revPBE gives beta-elemental tin ((001) biaxial strain, ε = -1.6%) a density of states N(E) averaged over approximately E_F ± 0.2 eV of 0.439 states/eV per atom and a Fermi-surface average of v_F of 13.22 10⁵ m/s.

DFT-PBEsol predicts that TiRhIrAl [P4mm, #99] has a density of states N(E) averaged over approximately E_F ± 0.2 eV of 0.790 states/eV per atom, a Fermi-surface average of v_F of 3.064 10⁵ m/s, a Drude plasma energy ħω_p averaged over directions of 4.307 eV, an in-plane Drude plasma frequency of 5.054 eV, a Drude plasma energy ħω_p along the c axis of 2.136 eV and an orientation-averaged ρλ product of 10.25 10⁻¹⁶ Ω m².

WC predicts that NaZn3 [Pm-3m, #221] (remark: doubtful) has a density of states N(E) averaged over approximately E_F ± 0.2 eV of 0.320 states/eV per atom and a Fermi-surface average of v_F of 11.66 10⁵ m/s.

DFT-PBEsol predicts that ZrW3N4 [Pm-3m, #221] (constrained to the ZrTi3N4 lattice) (remark: doubtful) has a density of states N(E) averaged over approximately E_F ± 0.2 eV of 0.517 states/eV per atom.

DFT-PBEsol gives A15 Ta3Sn a density of states N(E) averaged over approximately E_F ± 0.2 eV of 1.165 states/eV per atom.

DFT (r2SCAN) predicts that B2 AuZn [Pm-3m] (at 5 GPa) has a density of states N(E) averaged over approximately E_F ± 0.2 eV of 0.224 states/eV per atom, a Fermi-surface average of v_F of 15.34 10⁵ m/s, a Drude plasma energy ħω_p averaged over directions of 9.762 eV and an orientation-averaged ρλ product of 8.157 10⁻¹⁶ Ω m².

DFT-PBEsol predicts that PtPb [P63/mmc] has a density of states N(E) averaged over approximately E_F ± 0.2 eV of 0.487 states/eV per atom, a Fermi-surface average of v_F of 7.935 10⁵ m/s, a G_H of 35.06 GPa, a Young's modulus (Voigt–Reuss–Hill average) of 95.24 GPa, a C11 of 139.3 GPa and a C12 of 96.02 GPa.

DFT (LDA) predicts that Pd2In3 [P-3m1, #164] has a density of states N(E) averaged over approximately E_F ± 0.2 eV of 0.277 states/eV per atom.

DFT-PBEsol gives HfZr2CN2 [P3m1] a density of states N(E) averaged over approximately E_F ± 0.2 eV of 0.286 states/eV per atom, a G_H of 174.9 GPa, a Young's modulus (Voigt–Reuss–Hill average) of 429.1 GPa, a C11 of 488.5 GPa, a C12 of 136.2 GPa and a C13 of 162.6 GPa.

DFT (r2SCAN) predicts that Mo2CAl [P-6m2, #187] has a density of states N(E) averaged over approximately E_F ± 0.2 eV of 0.566 states/eV per atom, a Fermi-surface average of v_F of 3.670 10⁵ m/s, a G_H of 123.8 GPa, a Young's modulus (Voigt–Reuss–Hill average) of 313.5 GPa, a C11 of 360.6 GPa and a C12 of 191.5 GPa.

AM05 gives NbVC [P3m1, #156] a density of states N(E) averaged over approximately E_F ± 0.2 eV of 0.580 states/eV per atom and a Fermi-surface average of v_F of 2.349 10⁵ m/s.

DFT (LDA) gives Ga2PSb [R-3m, #166] (constrained to the In2PSb lattice) a density of states N(E) averaged over approximately E_F ± 0.2 eV of 0.525 states/eV per atom and a Fermi-surface average of v_F of 7.971 10⁵ m/s.